According to LAK on r2SCAN geometries, an O atom (bonded to 1 In and 2 Ga; 3.11 Å from the defect) at an O vacancy (charge 0; the missing O was bonded to 2 In, 1 Ga and 1 Zn; nearest metals Ga at 1.5 Å, Zn at 2.2 Å, In at 2.3 Å, In at 2.8 Å and Ga at 3.3 Å) in amorphous InGaZnO₄ cooled from the melt at 270 K/ps (remark: such values missed their lab check; a learned potential made the glass) has a quadrupole coupling C_Q of ¹⁷O of 4.33 MHz. At the LAK on r2SCAN geometries level, an O atom (bonded to 1 In, 1 Ga and 2 Zn; 2.75 Å from the defect) at interstitial H (charge -1; as H on metal; nearest metals Zn at 1.6 Å, Zn at 1.7 Å, In at 2.6 Å, Ga at 2.9 Å and Zn at 3.2 Å) in amorphous multicomponent oxide with In, Ga and Zn cations in a mole ratio of 2:1:1 (remark: such values missed their lab check; a learned potential made the glass; usually not the lowest form at this charge; includes a lasting rearrangement of the glass; the sign means little, as η is near 1) shows a quadrupole coupling C_Q of ¹⁷O of 1.79 MHz.